Calculated properties

1. pristine Ta(110), ordered monolayer of the amine C10H6F17N (R-NH2 → RNH2*, R = 1H,1H,2H,2H-perfluorodecyl), 3.26 molecules per nm², 1 per cell: rev-vdW-DF2 number of gauche bonds in the tails 0 per cell, mean number of bonds to the surface 1 per molecule, bond length from the molecule's N to the surface's Ta 2.34 Å
2. Ni2Si in Pnma, free-standing 0.74 nm thick (010) film, 4 atomic layers, 300 K, current along [001]: PBEsol on rescaled r2SCAN geometries (remark: not checked against measurements) ballistic conductance per width (Fermi level shifted by -0.2 eV) 4.69 G₀/nm, ballistic conductance per width (Fermi level shifted by -0.1 eV) 4.77 G₀/nm, ballistic conductance per width (Fermi level shifted by +0.1 eV) 6.77 G₀/nm, ballistic conductance per width (Fermi level shifted by +0.2 eV) 6.96 G₀/nm
3. rock-salt AlN co-doped with 12.5 at.% Be and 12.5 at.% Ti (cation basis), stress-free, one quasi-random Al36Be6Ti6N48 cell: PBEsol (remark: the same calculation in HSE06 missed its lab check) calculated band gap (counting any defect levels) 1.25 eV
4. galena (lead sulfide) in Fm-3m, substitutional Se impurity at the S site: DD-RSH-CAM (remark: this method missed its lab check) only stable charge 0.00 e